Computed values

PET-OMat-S (machine-learned potential) gives NiAlAs (space group F-43m) a bulk modulus of 116 GPa.
r2SCAN+D4 predicts that monoclinic AlGaInP3 (space group Cc, monoclinic) has a calculated smallest direct gap of 2.207 eV.